Simulation summary

According to r²SCAN, a (110) film of Ac (about 10 Å thick, with La for the outermost Ac) has a work function of 2.95 eV.
At the r²SCAN level, CaGe₂Pd₂(100) (space group I4/mmm) (4.3 Å film) shows a work function of 4.05 eV.
According to LDA, a (100) film of TaW (about 8 Å thick, with Nb for the outermost Ta) has a work function of 3.52 eV.
According to PBE, the (10-11) surface of PtCu (space group R-3m) (4.6 Å film) has a work function of 5.46 eV.
At the r²SCAN level, the (110) surface of NbW2CrP2 (space group P4mm) (4.5 Å film) (remark: doubtful) shows a work function of 4.63 eV.
According to PBE, a sheet of HfS₂Se₂Ti (remark: doubtful) has a work function of 5.52 eV.
At the PBE level, MgZn2-type Au₂K(10-10) (10.0 Å film) shows a work function of 2.64 eV.
At the PBEsol level, B20 NiSi(001) (space group P2₁3) (8.9 Å film) shows a work function of 4.80 eV. As measured, NiSi (Pnma) has a work function of 4.82 eV.
According to PBE, the (010) surface of Fe2CoNi (space group Cm) (3.8 Å film) has a work function of 4.25 eV.
At the PBE level, the (110) surface of Ru2IrNi2Al5 (space group P4mm) (8.4 Å film) shows a work function of 4.95 eV.
At the WC level, BiMn(10-10) (space group P6₃/mmc) (11.2 Å film) shows a work function of 4.28 eV.
At the PBE level, CNbTa(11-20) (space group P3m1) (6.2 Å film) shows a work function of 3.45 eV.
At the r²SCAN level, ordered Hf₀.₅Zr₀.₅N(001) (space group Pmmn) (11.0 Å film) shows a work function of 3.65 eV.
At the PBE level, Co₂Fe₃Ni(010) (space group Cmmm) (5.8 Å film) shows a work function of 4.76 eV.
According to r²SCAN, the (110) surface of L10 MnGa (space group P4/mmm) (7.7 Å film) has a work function of 4.56 eV.
At the LDA level, a (111) film of As₂Ni (about 10 Å thick, with Bi for the outermost As) shows a work function of 4.21 eV.
At the r²SCAN level, C₂MoSi(11-20) (space group P6₃mc) (4.6 Å film) shows a work function of 4.72 eV.
At the HSE06 level, a (101) film of AgO (about 8 Å thick, with Se for the outermost O) (remark: doubtful: this k-mesh is coarse for a metal) shows a work function of 5.22 eV.
At the PBE level, a (001) film of Ta2VC3 (about 14 Å thick ({110} on the underlying cubic axes), with Hf for the outermost Ta) shows a work function of 3.35 eV.
At the PBE level, the (110) surface of CrCo (space group P4/mmm) (6.9 Å film) (remark: doubtful) shows a work function of 4.68 eV.
At the LDA level, BNi₂(100) (space group I4/mcm) (7.5 Å film) shows a work function of 4.71 eV.
At the r2SCAN+D3(BJ) level, CdHf(110) (space group P4/nmm) (6.4 Å film) shows a work function of 3.80 eV.
According to optB86b-vdW, HfMo(010) (space group Cmmm) (14.7 Å film) has a work function of 4.16 eV.
At the WC level, Ca₂In(010) (space group Pnma) (5.3 Å film) shows a work function of 1.68 eV.